Calculated properties

Within r2SCAN meta-GGA, AuRhMg2 (space group No. 123) is found to have an intrinsic resistivity at 300 K of 6.0 μΩ·cm.

RhTiSi (space group No. 62) was studied in r2SCAN meta-GGA, where its intrinsic resistivity at 300 K equals 110.0 μΩ·cm.